Computed values

crystal; system; functional; remark; result
hydroxylated monoclinic HfO2(001) surface (7.6 bridging OH/nm²); "N atom (in C12H29N3Ta; bonded to 2 C and Ta) of the adsorbed product of the step O-H* + Ta(NtBu)(NEt2)3 → O-Ta(NtBu)(NEt2)2* + HNEt2, coverage 0.95 per nm²"; r2SCAN+rVV10; the product may have lower forms; "shortest N-C bond distance 1.46 Å; distance from N to its farthest bonded C neighbor 1.47 Å; internuclear distance of the nitrogen-tantalum bond 2.01 Å; vertical distance above the highest heavy atom of the adsorbate-free surface 2.6 Å"
hydroxylated monoclinic ZrO2(001) surface (7.5 bridging OH/nm²); "N atom (in C6H18N3Zr; bonded to 2 C and Zr; one of 2 alike) of the adsorbed product of the step O-H* + Zr(NMe2)4 → O-Zr(NMe2)3* + HNMe2, coverage 0.93 per nm²"; r2SCAN+rVV10; the product may have lower forms; "shortest N-C bond distance 1.44 Å; distance from N to its farthest bonded C neighbor 1.45 Å; internuclear distance of the nitrogen-zirconium bond 2.09 Å; vertical distance above the highest heavy atom of the adsorbate-free surface 2.6 Å"